With GFN1-xTB (tight binding), we obtain for PbSi9 [Imm2] an electronic density of states near the Fermi level (within about 0.2 eV) of 0.105 states/eV per atom.

With r²SCAN, we obtain for Ta$_{3}$TiMo$_{2}$ [P4/mmm] an electronic density of states near the Fermi level (within about 0.2 eV) of 1.075 states/eV per atom, a directionally averaged bare plasma frequency of 5.699 eV, an unscreened plasma energy in the basal plane of 6.437 eV, an intraband plasma energy for polarisation parallel to the c axis of 3.817 eV, an orientation-averaged ρλ product of 7.357 10⁻¹⁶ Ω m² and a ρλ perpendicular to the c-axis of 5.694 10⁻¹⁶ Ω m².

With optB88-vdW, we obtain for Mo$_{3}$Rh [Immm] an electronic density of states near the Fermi level (within about 0.2 eV) of 1.038 states/eV per atom and a mean Fermi velocity ⟨v$_{F}$⟩ of 3.587 10⁵ m/s.

With PBEsol, we obtain for CuZr$_{2}$Sb$_{3}$ [P$\bar{4}$m2] an electronic density of states near the Fermi level (within about 0.2 eV) of 0.588 states/eV per atom.

With r2SCAN+SOC, we obtain for Fe$_{2}$Pd$_{3}$Cu [P4/mmm] an electronic density of states near the Fermi level (within about 0.2 eV) of 0.640 states/eV per atom, a largest local magnetic moment (spin contribution) of 3.270 μB and a largest single-atom μ$_{orb}$ (magnitude) of 0.060 μB.

Calculations on GeP [R-3m] with PBEsol+D3(BJ) yield an electronic density of states near the Fermi level (within about 0.2 eV) of 0.089 states/eV per atom and a structural energy difference relative to the P$\bar{3}$m1 form of 46.43 meV per atom.

With PBEsol, we obtain for CrNi2Ag [P4/mmm] an electronic density of states near the Fermi level (within about 0.2 eV) of 0.849 states/eV per atom, a mean Fermi velocity ⟨v$_{F}$⟩ of 3.156 10⁵ m/s, a Hill shear modulus of 80.89 GPa, a Hill-averaged Young's modulus of 213.7 GPa, a C11 of 367.4 GPa and a C12 of 92.99 GPa.

Calculations on europium dicarbide (EuC$_{2}$) [I4/mmm] with LDA+U yield an electronic density of states near the Fermi level (within about 0.2 eV) of 0.607 states/eV per atom, a mean Fermi velocity ⟨v$_{F}$⟩ of 1.863 10⁵ m/s, a spin polarization near E$_{F}$ of 83.97 % and a largest local magnetic moment (spin contribution) of 6.547 μB.

With r²SCAN, we obtain for Mg$_{2}$TiAl [P4/mmm] an electronic density of states near the Fermi level (within about 0.2 eV) of 0.546 states/eV per atom, a mean Fermi velocity ⟨v$_{F}$⟩ of 3.996 10⁵ m/s, a directionally averaged bare plasma frequency of 3.921 eV, an unscreened plasma energy in the basal plane of 4.201 eV, an intraband plasma energy for polarisation parallel to the c axis of 3.290 eV and an orientation-averaged ρλ product of 16.04 10⁻¹⁶ Ω m².

Calculations on V7W [I4/mmm] with WC yield an electronic density of states near the Fermi level (within about 0.2 eV) of 1.580 states/eV per atom.

With rev-vdW-DF2, we obtain for Sc$_{2}$Zr$_{2}$Cd [I4/mmm] an electronic density of states near the Fermi level (within about 0.2 eV) of 0.991 states/eV per atom.

With PBEsol, we obtain for NbW4Mo [C2/m] (at 4 GPa) an electronic density of states near the Fermi level (within about 0.2 eV) of 0.403 states/eV per atom.